DFT results

Calculations on an aluminum interstitial defect (Al_{i}) in Zr6N [#162] with DFT (r2SCAN) (remark: with the framework broken) yield a binding energy E_b of one inserted Al atom of -1.45 eV.
Calculations on an aluminum interstitial defect (Al_{i}) in wadsleyite (Mg2SiO4) [#74] with DFT (r2SCAN) (remark: with one Si atom pushed out of its site, may include the filling of a band, with the framework broken) yield a binding energy E_b of one inserted Al atom of -6.19 eV.